Simulation summary

When the orthorhombic AgSSe2SrY(110) surface (space group Cmcm) (slab thickness = 7.8 Å) is calculated with r2SCAN, the surface energy is 0.69 J/m².

When rhombohedral Ba4BrHN2 (space group R-3m) is calculated with LDA, the calculated band gap is 1.19 eV.

We ran SOGGA on a (010) film of SrAu2AgGe (about 9 Å thick ({100} on the underlying tetragonal axes), with Pb for the outermost Ge) and found that its density of states within about 0.2 eV of the Fermi level is 0.524 states/eV per atom.

When bismuth substituting for manganese in orthorhombic Cd2HgMnTe4 (space group Pmm2) (1/4 substitution) is calculated with r2SCAN, the lattice constant a is 4.698 Å, the lattice constant b is 9.211 Å, the lattice constant c is 6.540 Å, the mean distance from the doped site to its 4 nearest neighbours is 3.044 Å and the change in volume per atom is 3.113 %.